DFT results

Within LDA+U, MgCoO2 (space group Pmc2_1) (-2.25% biaxial strain in the (001) plane) is found to have a net magnetic moment of 0.0 μB per atom.
Co7Ge4 (space group P-6m2) was studied in PW91, where its net magnetic moment equals 0.3 μB per atom.
Within PBEsol, Ba2PrSbO6 (space group Fm-3m) (+0.8% biaxial strain in the (110) plane) is found to have a net magnetic moment of 0.2 μB per atom.
Within PBEsol, W2RhCo5 (space group Amm2) (+2% biaxial strain in the (100) plane) is found to have a net magnetic moment of 0.2 μB per atom.